BiSb₃S₆ (space group R3m, no. 160), in the unit cell of BiSb₃Se₆ by PBE+D3(BJ) → mean distance to the nearest neighbour 2.760 Å, mean distance from the S site to its first shell of neighbours 2.830 Å